DFT results

| Crystal | Symmetry | Case | Functional | Remark | Result | expt. |
|---|---|---|---|---|---|---|
| Ga2Cd3O6 | R3m, #160 | - | SevenNet-0 (machine-learned potential) | - | enthalpy of formation -1.31 eV atom⁻¹ | - |
| Cr2CaSrF10 | I4/mmm, #139 | - | r²SCAN | - | largest atomic spin magnetic moment 2.880 μ_B | - |
| rock-salt silver chloride | Fm-3m, #225 | -1% biaxial strain in the (111) plane | HSE06@PBE | - | calculated lowest direct band-gap energy E_dir 4.147 eV | unstrained AgCl (Fm-3m): smallest direct gap = 5.15 eV |
| Mo3WS8 | Pmm2, #25 | -1.2% biaxial strain in the (010) plane | PBE+D3(BJ) | - | a-axis length 3.111 Å; b lattice parameter 12.14 Å; c 5.390 Å; calculated density 5.942 g cm⁻³; average nearest-neighbor distance 2.392 Å; minimum distance from W to its nearest neighbors 2.392 Å | - |
| CdHg2 | I4/mmm, #139 | - | GGA-PBE | - | density of states within about 0.2 eV of the Fermi energy 0.304 states/eV per atom; ⟨vF⟩ 10.96 10⁵ m/s | - |
| ZnSiN2 (zinc silicon nitride) | R3m, #160 | - | PBE+D3 | - | mh* (harmonic average over directions) 0.559 m0 | - |
| Cd5SSe2Te2 | R3m, #160 | +1% uniaxial strain along [0001] | GGA-PBE | - | a-axis length 4.453 Å; c 55.29 Å; calculated density 5.286 g cm⁻³; average nearest-neighbor distance 2.693 Å; minimum distance from Se to its nearest neighbors 2.685 Å; distance from selenium to the furthest atom in its first coordination sphere 2.716 Å | - |
| PbCdO2 | P4mm, #99 | at 3 GPa | HSE06@PBE | - | calculated lowest direct band-gap energy E_dir 2.655 eV | - |
| Ga2InBN4 | P3m1, #156 | - | HSE06@PBE | - | calculated Eg 1.84 eV | - |
| zinc-blende germanium carbide | F-43m, #216 | +1% biaxial strain in the (001) plane | GLLB-SC | - | electron effective mass m* 0.33 m0 | - |
| SnSi5C4Ge2 | Cm, #8 | +1.5% biaxial strain in the (010) plane | r²SCAN | - | distance from silicon to the furthest atom in its first coordination sphere 2.292 Å; strain perpendicular to the (010) plane -0.863 % | - |
| HfO2 | P42/nmc | +3% uniaxial strain along [100] | r²SCAN | - | lowest zone-center optical phonon frequency (negative if imaginary) -107.8 cm⁻¹ | - |
| Ni6BAs2 | P-62m, #189 | - | MACE-MPA-0 (machine-learned potential) | without LO-TO splitting | highest optical phonon frequency at Γ 437 cm⁻¹ | - |
| CdPbTe2 | P-6m2, #187 | - | SCAN | - | density of states within about 0.2 eV of the Fermi energy 0.033 states/eV per atom | - |
| AlInO3 | R3m, #160 | - | vdW-DF | doubtful: it includes the strain energy of another functional's geometry | enthalpy of formation -2.06 eV atom⁻¹ | - |
| PtZrSi | P4_222, #93 | +0.5% uniaxial strain along [100] | GGA-PBE | - | density of states within about 0.4 eV of the Fermi energy 0.662 states/eV per atom | - |
| Pb2ZnNi | P-3m1, #164 | - | TPSS | doubtful | ⟨vF⟩ 8.972 10⁵ m/s | - |
| Ga5AlSe6 | - | sheet, -1.5% biaxial strain in its plane | GGA-PBE | - | calculated lowest direct band-gap energy E_dir 2.382 eV | - |
| AlGa2In2Sb5 | Imm2, #44 | -1.5% biaxial strain in the (001) plane | PBE+D3(BJ) | doubtful: the gap is so narrow that the bands may be crossed or inverted | calculated lowest direct band-gap energy E_dir 0.093 eV | - |
| Mg2SSe | P-4m2, #115 | -1% biaxial strain in the (001) plane | GGA-PBEsol | - | strain energy Es 0.682 meV/atom; avg. in-plane stress (+ = tension) -0.457 GPa | - |
| TaNbSi4 | F222, #22 | - | PET-OMat-S (machine-learned potential) | without LO-TO splitting | highest optical phonon frequency at Γ 412 cm⁻¹ | - |
| GeSiO4 | Cmmm | - | LDA+U | - | lowest zone-center optical phonon frequency (negative if imaginary) 180.8 cm⁻¹ | - |
| WSnO5 | I4mm, #107 | at 3 GPa | PET-OMat-S (machine-learned potential) | - | average volume per atom 18.7 Å3/atom | - |
| CdCo | P-6m2, #187 | - | MACE-MPA-0 (machine-learned potential) | - | C44 40.64 GPa; VRH Poisson's ratio 0.349; polycrystalline P-wave velocity 4.273 km s⁻¹; vt (polycrystal) 2.056 km s⁻¹; Debye characteristic temperature from elastic data 274.4 K | - |
| K5Cl4I | R-3m | - | PET-OMat-S (machine-learned potential) | - | enthalpy of formation -1.99 eV atom⁻¹ | - |
| BiSbS3 | R3m, #160 | - | SevenNet-l3i5+D3(BJ) (machine-learned potential) | - | C44 27.51 GPa | - |
| GaBAsSb | R3m, #160 | - | GGA-PBE | - | ⟨vF⟩ 8.981 10⁵ m/s; C11 139.8 GPa; C12 58.29 GPa; C13 17.86 GPa; C33 65.63 GPa; C44 -4.19 GPa | - |
| ZnCdSeTe | P3m1, #156 | -1.5% biaxial strain in the (10-10) plane | GGA-PBE | - | calculated Eg 0.66 eV | - |
| MoNb5C3B3 | P3m1, #156 | at 7.5 GPa | GGA-PBE | - | average volume per atom 11.3 Å3/atom | - |
| In8AuCuMn2 | P422, #89 | +2% uniaxial strain along [110] | PET-OMat-S (machine-learned potential) | - | strain energy Es 1.744 meV/atom; uniaxial stress (+ tensile, − compressive) 1.361 GPa | - |
| rock-salt zirconium nitride | Fm-3m, #225 | - | GGA-PBE | - | density of states within about 0.2 eV of the Fermi energy 0.325 states/eV per atom; ⟨vF⟩ 10.37 10⁵ m/s | - |
| 2H-tungsten ditelluride | - | - | DFT-LDA | - | calculated lowest direct band-gap energy E_dir 0.997 eV | - |